{"formula": "GaBN2", "sg": "P3m1", "xc": "MACE-MPA-0 (machine-learned potential)", "remark": "without LO-TO splitting", "highest-frequency Γ mode without LO–TO splitting [cm-1]": 989}
{"formula": "FeCo10Ni", "sg": "Pmm2", "xc": "EAM (force field)", "volume [Å3/atom]": 11.1}